Calculations on Nb₃SrSe₆ (space group P6₃/mcm, No. 193) with r²SCAN+rVV10 yield a rigidity modulus of 34.7 GPa, a Young modulus of 86.8 GPa, a negative ratio of transverse to axial strain of 0.25, a D_calc of 5.64 g/cm³, a bulk modulus (K) of 56.2 GPa and a universal anisotropy index A^U of 0.61.

Calculations on AgPd₇P₂ (space group I4/mmm, No. 139) with r²SCAN yield an ε_1 at 633 nm of -3.4 and an imaginary part of the relative permittivity at 633 nm of 15.

With r²SCAN+rVV10, we obtain for Rb2CdU3S8 (space group R3m) a distance between the nearest cadmium and sulfur atoms of 2.68 Å, a distance between the nearest uranium and sulfur atoms of 2.70 Å and a distance between the nearest rubidium and sulfur atoms of 3.12 Å.

With r²SCAN, we obtain for AgRhCa₄ (space group C2/c, No. 15) an average Ca Bader charge of 1.17 e, an average Rh Bader charge of -2.39 e and an average Ag Bader charge of -2.29 e.

Calculations on Ac₂NTeF (space group I4̄m2, No. 119) with r²SCAN shifted to the HSE06 gap+SOC yield a theoretical excess of the optical onset over the energy gap of 0.14 eV, a threshold energy for direct absorption of 10 per micrometer of 3.23 eV, an α at 589 nm (direct transitions only) of 0.00 per μm and a theoretical maximum power conversion efficiency of a 0.5 μm thick solar cell from direct absorption of 11.3 %.

Calculations on YAg2Zn2 (space group I4/mmm) with r²SCAN yield an interband imaginary permittivity ε″ at 0.5 eV of 89, an interband imaginary permittivity ε″ at 0.75 eV of 50, an interband imaginary permittivity ε″ at 1 eV of 35, an interband imaginary permittivity ε″ at 1.25 eV of 24, an interband imaginary permittivity ε″ at 1.5 eV of 15 and an interband imaginary permittivity ε″ at 2 eV of 6.2.

With r²SCAN, we obtain for CuPtSb₄ (space group P2₁/c, No. 14) an interband imaginary permittivity ε″ at 0.5 eV of 41, an interband imaginary permittivity ε″ at 0.75 eV of 29, an interband imaginary permittivity ε″ at 1 eV of 37, an interband imaginary permittivity ε″ at 1.25 eV of 42, an interband imaginary permittivity ε″ at 1.5 eV of 38 and an interband imaginary permittivity ε″ at 2 eV of 30.

Calculations on Ru₂MgSrGe₂ (space group P4mm, No. 99) with r²SCAN yield a distance between the nearest ruthenium and germanium atoms of 2.42 Å, a distance between the nearest magnesium and ruthenium atoms of 2.81 Å and a distance between the nearest strontium and germanium atoms of 3.15 Å.